Computed values

According to HSE, the complex formed by N at an interstitial site and substitutional As in diamond cubic silicon (charge +1, spin 1/2, about C1 symmetry, nucleus: Si with 4 Si at 2.33 to 2.36 Å, 3.72 Å from the atom with the most spin, the lower in isotropic coupling's size of 2 such) (remark: this charge is never the stable one; the isotropic part lacks core polarization) has a weakest principal silicon-29 hyperfine coupling of -20.4 MHz, a middle principal silicon-29 HFC value by magnitude of -21.3 MHz and a ²⁹Si principal hyperfine coupling constant of largest magnitude of -31.0 MHz.